Computed values

Within DFT (LDA), a sheet of ZrI2 is found to have a CBM depth below vacuum of 3.86 eV.

Within r2SCANh, Mg3ZnO4 [R-3m] (+1% uniaxial strain along [11-20], other dimensions held) is found to have a calculated smallest valence-to-conduction band gap at the same k-point of 4.703 eV.

tetragonal Ti₂Fe₄SnC [P4/mmm] was studied in SevenNet-l3i5 (machine-learned potential) (remark: doubtful: it relaxed to a cell whose proportions differ from the given one's by over 8%), where its ΔHf equals 0.13 eV/atom.

tetragonal MnN [I4̄m2] (+1.5% biaxial strain in the (001) plane) was studied in DFT-PBE, where its magnetic moment per atom equals 0.00 μ_B/atom.

Within GFN1-xTB (tight binding), tetragonal In₅AlP₆ [P4̄m2] (-2.4% uniaxial strain along [001]) is found to have a strain energy of 2.050 meV per atom and a uniaxial stress (tension positive) of -1.040 GPa.

Within DFT-PBEsol, tetragonal MoCSi [I4mm] (-1.6% biaxial strain in the (001) plane) is found to have a minimum optical phonon frequency ω_min at the Γ point (imaginary modes negative) of 80.84 cm-1.

Within PET-OMAD-S (machine-learned potential), orthorhombic ordered W₀.₅Mo₀.₅ [Cmmm] is found to have a cell volume per atom of 15.5 Å^3/atom.

Ca2SnPbO6 [P4/mmm] was studied in TPSS, where its ΔHf equals -1.85 eV/atom.

monoclinic Mo₄S₄SeTe₃ [Cm] (-0.8% biaxial strain in the (100) plane) was studied in PBE+D3(BJ), where its maximum distance from Te to its first-shell neighbors equals 2.712 angstrom and its ε⊥ (normal to the (100) plane) equals 0.337 %.

monoclinic TaVS₅ [Pm] was studied in DFT (r2SCAN), where its calculated bandgap equals 0.00 eV.

Within DFT-PBEsol, rhombohedral HfMoCSi [R3m] is found to have a crystallographic density Dx of 9.352 g/cc, a mean nearest-neighbour (NN) spacing of 2.277 angstrom, a cell parameter a of 3.187 angstrom, a lattice parameter c of 19.05 angstrom and an avg. NN distance at the Mo site (3 neighbors) of 2.133 angstrom.

Within r2SCAN+rVV10, monoclinic WPtS₂Se₂ [C2/m] is found to have a ΔHf of -0.34 eV/atom.